DFT results

formula & symmetry & system & theory & remark & phonon frequency (below which 50% of the heat is carried) [THz] & phonon mean free path (below which 50% of the heat is carried) [nm] \\
\hline
3C-SiC & F-43m & Be on C's site, neutral, 2 unpaired electrons, 1e20 defects/cm³, 300 K, relaxation-time approximation & PBEsol (partly with r2SCAN force constants) + T-matrix and Boltzmann transport & the same calculation in r2SCAN missed its lab check; leaves out scattering by the defect's spin or reorientation; may not be converged in the phonon mesh; from a small supercell, whose images affect the defect strongly & 1.9 & 1200 \\
MgO & Fm-3m & C on O's site, neutral, 2 unpaired electrons, 1e20 defects/cm³, 300 K, relaxation-time approximation & HSE06 (partly with r2SCAN force constants) + T-matrix and Boltzmann transport & the same calculation in r2SCAN missed its lab check; leaves out scattering by the defect's spin or reorientation; the change in the bonds probably reaches beyond the atoms calculated & 6.0 & 34 \\
wurtzite AlN & P63mc & Ca on Al's site, charge -1, no free-carrier scattering, 1e20 defects/cm³, 300 K, relaxation-time approximation & r2SCAN + T-matrix and Boltzmann transport & this method missed its lab check on dopants that give free carriers; the defect's scattering is probably a little low & 3.3 & 340 \\
C & Fd-3m & Cu on C's site, charge -1, 2 unpaired electrons, no free-carrier scattering, 1e20 defects/cm³, 300 K, relaxation-time approximation & PBEsol (partly with r2SCAN force constants) + T-matrix and Boltzmann transport & the same calculation in r2SCAN missed its lab check on dopants that give free carriers; leaves out scattering by the defect's spin or reorientation; rough, as its spin state depends on the k-points & 12 & 100 \\
zinc blende GaAs & F$\bar{4}$3m & platinum-on-gallium substitution ($\mathrm{Pt_{Ga}}$), -1 charge state, 1 × 10²⁰ defects per cm³, at 300 K within the relaxation time approximation, excluding scattering by free carriers & r2SCAN + T-matrix and Boltzmann transport & this method missed its lab check on dopants that give free carriers; the defect's scattering is probably a little low; rough, as its electronic state depends on the k-points; sensitive to a small gap between the defect's levels & 1.9 & 73 \\